First-principles data

According to hybrid DFT (HSE06), SrGa4Se7 (Pc) (carriers: electrons) has a m$_{e}$* (HSE06, lightest direction) of 0.16 m_e, a HSE06 conduction-band effective mass in the heavy-mass direction of 0.32 m_e, an assured electron density-of-states effective mass (HSE06) of 0.20 m_e, an electron complexity factor (HSE06) of 1, an assured N$_{v}$*K* for electrons (HSE06) of 1 and a smallest HSE06 direct gap between the first and second conduction bands near the band edge of 0.20 eV.
At the hybrid DFT (HSE06) level, AlPrBa2Se5 (Cmc2_1, #36) (carriers: both) (remark: without spin-orbit coupling) shows a m$_{e}$* (HSE06, lightest direction) of 0.27 m_e, a HSE06 conduction-band effective mass in the heavy-mass direction of 1.40 m_e, a HSE06 electron DOS mass of 0.54 m_e, an assured electron density-of-states effective mass (HSE06) of 0.54 m_e, an electron complexity factor (HSE06) of 1.3 and an assured N$_{v}$*K* for electrons (HSE06) of 1.3.
According to hybrid DFT (HSE06), CaCdO$_{2}$ (P4/mmm) (carriers: electrons) has a m$_{e}$* (HSE06, lightest direction) of 0.23 m_e, a HSE06 conduction-band effective mass in the heavy-mass direction of 0.23 m_e, an assured electron density-of-states effective mass (HSE06) of 0.23 m_e, an electron complexity factor (HSE06) of 1, an assured N$_{v}$*K* for electrons (HSE06) of 1 and a smallest HSE06 direct gap between the first and second conduction bands near the band edge (up to 5 eV) of 3.96 eV.
At the hybrid DFT (HSE06) level, MgGa2SnAs4 (I-42m) (carriers: electrons) shows a m$_{e}$* (HSE06, lightest direction) of 0.08 m_e, a HSE06 conduction-band effective mass in the heavy-mass direction of 0.08 m_e, an assured electron density-of-states effective mass (HSE06) of 0.08 m_e, an electron complexity factor (HSE06) of 0.9, an assured N$_{v}$*K* for electrons (HSE06) of 0.9 and a smallest HSE06 direct gap between the first and second conduction bands near the band edge of 0.82 eV.
At the hybrid DFT (HSE06) level, Ag$_{2}$CdGeSe$_{4}$ (Pc) (carriers: electrons) shows a m$_{e}$* (HSE06, lightest direction) of 0.12 m_e, a HSE06 conduction-band effective mass in the heavy-mass direction of 0.13 m_e, an assured electron density-of-states effective mass (HSE06) of 0.12 m_e, an electron complexity factor (HSE06) of 0.9, an assured N$_{v}$*K* for electrons (HSE06) of 0.9 and a smallest HSE06 direct gap between the first and second conduction bands near the band edge of 1.09 eV.
At the hybrid DFT (HSE06) level, Li$_{3}$O$_{4}$V (Pmn2$_{1}$) (carriers: both) shows a m$_{e}$* (HSE06, lightest direction) of 11.88 m_e, a HSE06 conduction-band effective mass in the heavy-mass direction of 34.67 m_e, an assured electron density-of-states effective mass (HSE06) of 10.06 m_e, an electron complexity factor (HSE06) of 1.5, an assured N$_{v}$*K* for electrons (HSE06) of 1.5 and a smallest HSE06 direct gap between the first and second conduction bands near the band edge of 0.00 eV.
According to hybrid DFT (HSE06), chalcopyrite BeSnAs2 (I-42d) (carriers: electrons) has a m$_{e}$* (HSE06, lightest direction) of 0.23 m_e, a HSE06 conduction-band effective mass in the heavy-mass direction of 1.54 m_e, an assured electron density-of-states effective mass (HSE06) of 0.69 m_e, an electron complexity factor (HSE06) of 3.2, an assured N$_{v}$*K* for electrons (HSE06) of 3.2 and a smallest HSE06 direct gap between the first and second conduction bands near the band edge of 0.12 eV.
At the hybrid DFT (HSE06) level, O$_{3}$SrZn$_{2}$ (Immm) (carriers: electrons) shows a m$_{e}$* (HSE06, lightest direction) of 0.30 m_e, a HSE06 conduction-band effective mass in the heavy-mass direction of 0.34 m_e, an assured electron density-of-states effective mass (HSE06) of 0.31 m_e, an electron complexity factor (HSE06) of 1, an assured N$_{v}$*K* for electrons (HSE06) of 1 and a smallest HSE06 direct gap between the first and second conduction bands near the band edge of 2.97 eV.
At the hybrid DFT (HSE06) level, AlAsSeZn (R3m) (carriers: electrons) shows a m$_{e}$* (HSE06, lightest direction) of 0.14 m_e, a HSE06 conduction-band effective mass in the heavy-mass direction of 0.16 m_e, a HSE06 electron DOS mass of 0.15 m_e, an assured electron density-of-states effective mass (HSE06) of 0.15 m_e, an electron complexity factor (HSE06) of 0.9 and an assured N$_{v}$*K* for electrons (HSE06) of 0.9.
At the hybrid DFT (HSE06) level, BiLiSr (Pnma) (carriers: both) shows a m$_{e}$* (HSE06, lightest direction) of 0.20 m_e, a HSE06 conduction-band effective mass in the heavy-mass direction of 0.97 m_e, an assured electron density-of-states effective mass (HSE06) of 0.66 m_e, an electron complexity factor (HSE06) of 2.3, an assured N$_{v}$*K* for electrons (HSE06) of 2.1 and a smallest HSE06 direct gap between the first and second conduction bands near the band edge of 0.00 eV.
At the hybrid DFT (HSE06) level, rhombohedral GaLaO$_{3}$ (carriers: electrons) shows a m$_{e}$* (HSE06, lightest direction) of 0.37 m_e, a HSE06 conduction-band effective mass in the heavy-mass direction of 0.57 m_e, an assured electron density-of-states effective mass (HSE06) of 0.49 m_e, an electron complexity factor (HSE06) of 1, an assured N$_{v}$*K* for electrons (HSE06) of 1 and a smallest HSE06 direct gap between the first and second conduction bands near the band edge of 0.57 eV.
According to hybrid DFT (HSE06), Ga$_{4}$Sb$_{4}$TeZn (R3m) (carriers: electrons) has a m$_{e}$* (HSE06, lightest direction) of 0.09 m_e, a HSE06 conduction-band effective mass in the heavy-mass direction of 0.45 m_e, an assured electron density-of-states effective mass (HSE06) of 0.11 m_e, an electron complexity factor (HSE06) of 1, an assured N$_{v}$*K* for electrons (HSE06) of 1 and a smallest HSE06 direct gap between the first and second conduction bands near the band edge of 0.11 eV.
At the hybrid DFT (HSE06) level, CdGe$_{2}$P$_{4}$Zn (I$\bar{4}$) (carriers: electrons) shows a m$_{e}$* (HSE06, lightest direction) of 0.25 m_e, a HSE06 conduction-band effective mass in the heavy-mass direction of 0.29 m_e, an assured electron density-of-states effective mass (HSE06) of 0.23 m_e, an electron complexity factor (HSE06) of 2.1, an assured N$_{v}$*K* for electrons (HSE06) of 1.2 and a smallest HSE06 direct gap between the first and second conduction bands near the band edge of 0.22 eV.
According to hybrid DFT (HSE06), Ge$_{2}$Te$_{3}$ (P$\bar{1}$) (carriers: electrons) has a m$_{e}$* (HSE06, lightest direction) of 0.28 m_e, a HSE06 conduction-band effective mass in the heavy-mass direction of 1.24 m_e, an assured electron density-of-states effective mass (HSE06) of 0.93 m_e, an electron complexity factor (HSE06) of 2.4, an assured N$_{v}$*K* for electrons (HSE06) of 2.4 and a smallest HSE06 direct gap between the first and second conduction bands near the band edge of 0.47 eV.
At the hybrid DFT (HSE06) level, Bi$_{2}$ClNdO$_{4}$ (P4/mmm) (carriers: electrons) (remark: without spin-orbit coupling) shows a m$_{e}$* (HSE06, lightest direction) of 0.25 m_e, a HSE06 conduction-band effective mass in the heavy-mass direction of 0.53 m_e, an assured electron density-of-states effective mass (HSE06) of 0.31 m_e, an electron complexity factor (HSE06) of 1.1, an assured N$_{v}$*K* for electrons (HSE06) of 1.1 and a smallest HSE06 direct gap between the first and second conduction bands near the band edge of 2.31 eV.
At the hybrid DFT (HSE06) level, Ag$_{2}$CdSiTe$_{4}$ (I$\bar{4}$) (carriers: electrons) shows a m$_{e}$* (HSE06, lightest direction) of 0.13 m_e, a HSE06 conduction-band effective mass in the heavy-mass direction of 0.13 m_e, an assured electron density-of-states effective mass (HSE06) of 0.12 m_e, an electron complexity factor (HSE06) of 0.9, an assured N$_{v}$*K* for electrons (HSE06) of 0.9 and a smallest HSE06 direct gap between the first and second conduction bands near the band edge of 1.02 eV.